compound & case & theory & remark & result \\
\hline
amorphous mixed oxide of indium, gallium and zinc in the atomic proportions 1:4:1 & Ga atom (bonded to 4 O; 3.59 Å from the defect) at interstitial H (charge -1; as H on metal; nearest metals Ga at 1.6 Å, Zn at 2.5 Å, Ga at 2.7 Å, In at 2.9 Å and In at 3.3 Å) & LAK on r2SCAN geometries & such values missed their lab check; a learned potential made the glass; usually not the lowest form at this charge & quadrupole interaction constant C_Q of the ⁷¹Ga nucleus 18.0 MHz \\
low-density a-InGaZnO₄ (ρ = 5.53 g/cm³) & Ga atom (bonded to 4 O; 3.95 Å from the defect) at an O vacancy (charge +2; the missing O was bonded to 1 Ga and 3 Zn; nearest metals Ga at 2.3 Å, Zn at 2.6 Å, Zn at 3.1 Å, Zn at 3.5 Å and Ga at 3.6 Å) & DFT-r2SCAN & such values missed their lab check; a learned potential made the glass & quadrupole interaction constant C_Q of the ⁷¹Ga nucleus 26.5 MHz; quadrupolar asymmetry 0.24 \\
amorphous In-Ga-Zn oxide (In:Ga:Zn = 1:2:1) & Ga atom (bonded to 4 O; 3.49 Å from the defect) at an O vacancy (charge +2; the missing O was bonded to 1 In and 2 Ga; nearest metals In at 1.8 Å, Ga at 1.9 Å, Ga at 2.2 Å, Ga at 3.5 Å and Zn at 3.7 Å) & DFT-r2SCAN & such values missed their lab check; a learned potential made the glass; includes a lasting rearrangement of the glass & quadrupole interaction constant C_Q of the ⁷¹Ga nucleus -21.1 MHz; quadrupolar asymmetry 0.28 \\
amorphous In-Ga-Zn oxide (In:Ga:Zn = 3:1:2) & Ga atom (bonded to 5 O at 1.90 to 2.02 Å), defect-free, quenched sample 2 & r2SCAN with semicore states & such values missed their lab check; a learned potential made the glass & quadrupole interaction constant C_Q of the ⁷¹Ga nucleus 13.9 MHz \\
amorphous In-Ga-O with In:Ga = 1:1 & Ga atom (bonded to 4 O at 1.83 to 1.89 Å), pristine, quenched model 4 & r2SCAN with semicore states & such values missed their lab check; a learned potential made the glass & quadrupole interaction constant C_Q of the ⁷¹Ga nucleus -20.9 MHz \\
amorphous mixed oxide of indium, gallium and zinc in the atomic proportions 2:3:1 & Ga atom (bonded to 5 O; 3.52 Å from the defect) at interstitial H (charge +1; as a hydroxyl; nearest metals Ga at 2.4 Å, In at 2.4 Å, Zn at 2.5 Å, Ga at 2.6 Å and Ga at 2.9 Å) & HSE06 on r2SCAN geometries & such values missed their lab check; a learned potential made the glass; the sign means little, as η is near 1 & quadrupole interaction constant C_Q of the ⁷¹Ga nucleus -8.6 MHz \\
amorphous Ga-Zn-O with Ga:Zn = 2:1 & Ga atom (bonded to 5 O at 1.87 to 2.02 Å), pristine, quenched model 2 & HSE06 on r2SCAN geometries & such values missed their lab check; a learned potential made the glass & quadrupole interaction constant C_Q of the ⁷¹Ga nucleus -10.4 MHz \\
amorphous mixed oxide of indium, gallium and zinc in the atomic proportions 1:3:2 & Ga atom (bonded to 4 O at 1.78 to 1.94 Å), pristine, quenched model 2 & DFT-r2SCAN & such values missed their lab check; a learned potential made the glass & quadrupole interaction constant C_Q of the ⁷¹Ga nucleus -23.5 MHz; quadrupolar asymmetry 0.72 \\